Simulation summary

Within DD-PBE0, N-doped amorphous In-Zn-O (one N_O, In:Zn = 1:1) (average over sites) (remark: a learned potential made the glass; not checked against measurements, and a related check on crystals missed; a single hole may be bound too weakly) is found to have a (0/+) charge transition level below the CBM of 0.77 eV, a (-/0) charge transition level below the CBM of 0.78 eV, a (0/+) charge transition level above the VBM of 1.86 eV and a (-/0) charge transition level above the VBM of 1.85 eV.

tetragonal (P42/nmc) ZrO2 with Er on 6.25% of the cation sites and compensating vacancies on 1.56% of the O sites (clamped to the polar phase's (111) plane at 0% biaxial strain, in its own lowest orientation, one quasi-random Zr30Er2O63 cell) was studied in LDA (remark: not checked against measurements), where its mean optical dielectric constant equals 5.50.

Within B2GP-PLYP-D3(BJ)//ωB97X-D3(BJ), the gas-phase dissociative ionization e⁻ + TeH(NEtMe) → TeH⁺ + NEtMe + 2 e⁻ (remark: not checked against measurements) is found to have a thermochemical threshold at 0 K of 10.64 eV.

Within r2SCAN, the (0001) I2 intrinsic stacking fault in aluminum nitride in P63mc, hexagonal (periodic images 50 Å apart) (remark: not checked against measurements) is found to have a theoretical BGN of 0.471 eV, a valence band maximum relative to that of the perfect crystal of 0.055 eV and an E_CBM − E_CBM(perfect crystal) of -0.416 eV.

Within r2SCAN+rVV10, a short-circuited thin-film capacitor of (001)-oriented P4mm BaTiO3 contacted by the SrO planes of two SrRuO3(001) electrodes (17 cation planes thick, ending in TiO2, cubic perovskite SrRuO3 strained to fit the film, abrupt single-domain model, with Hf in place of all the outermost cations at its top interface, at the bottom electrode) (remark: this method missed its lab check; includes any change in the interface's bonding) is found to have a ferroelectric modulation of the electron barrier height (polarisation away from minus towards the electrode) of 0.80 eV, a change in electron Schottky barrier height on polarization reversal, scaled to a thick film (P away from minus toward the electrode) of 1.20 eV and an effective electrode screening length (λ_eff) of 0.154 Å.

Within PBEsol on r2SCAN geometries, rhodium in place of an nickel atom in amorphous Ni55W45 (average over sites) (remark: not checked against measurements; a learned potential made the glass; some hops end in hardly any well; sites were chosen for an easy hop of the host's atom) is found to have a vacancy exchange barrier with a neighboring Ni vacancy of 0.75 eV.

Ge interstitial in a-SiO2 (electron chemical potential at midgap) was studied in r2SCAN (remark: not checked against measurements; a learned potential made the glass; no lower charge was tried), where its thermodynamically stable charge state equals 0.00 e.

Within r2SCAN, the (100) 180° domain wall in tetragonal PbTiO3 (remark: not checked against measurements) is found to have a DW energy of 309 mJ/m², an areal energy barrier for rigid domain-wall motion by one step of 444.1 mJ/m² and a ΔP between the adjacent domains of 233.1 μC/cm2.

Within PBEsol, the band of the N-H stretch of hydrogen-bonded NH2 bonded to two Si (the higher in wavenumber of 2 such; one mode per cell) at the reacting site after the step N-H* + MoF6 → N-MoF5* + HF on β-Si3N4(0001) surface terminated with 6.0 NH2 and 6.0 NH per nm² (supercell cross-section 1.5 nm²) (remark: such values missed their lab check in r2SCAN+rVV10; the product may have lower forms) is found to have a harmonic wavenumber of 2746 cm-1.

cobalt ditelluride in P-3m1, trigonal (r2SCAN lattice parameters and atomic positions) was studied in r2SCAN (remark: without dispersion, so weakly bound layers or chains may lie too far apart), where its mean Fermi velocity v_F equals 6.35 ×10⁵ m/s.

Within scalar-relativistic r2SCAN, an isolated pair of neutral Sr and W atoms (lowest electronic state found) is found to have a highest occupied one-electron energy level at an internuclear separation of 0.8 Å of -5.59 eV, a highest occupied one-electron energy level at an internuclear separation of 0.9 Å of -5.35 eV, a highest occupied one-electron energy level at an internuclear separation of 1 Å of -5.15 eV, a highest occupied one-electron energy level at an internuclear separation of 1.1 Å of -4.90 eV, a highest occupied one-electron energy level at an internuclear separation of 1.2 Å of -4.53 eV and a highest occupied one-electron energy level at an internuclear separation of 1.3 Å of -3.63 eV.

Within r2SCAN+rVV10, MoCl5 adsorbed on a full inhibitor layer of aniline (bound by aniline + OH* → C6H6N* + H2O; 4.5 per nm²), less one molecule per cell, on amorphous Al2O3 with 7.2 OH per nm² (1.11 nm² cell) (remark: one patch of a glass that a learned potential made; the adsorbed precursor has a lower state, perhaps behind a barrier; the slab has a lower form) is found to have a shortest Cl–H distance between the molecule and an inhibitor (Cl in the molecule, H in the inhibitor) of 2.58 Å, a z(Mo, precursor) − z(top heavy atom, undisturbed layer) of 1.9 Å and a net molecular charge in the adsorbed state (Bader partitioning) of -0.39 e.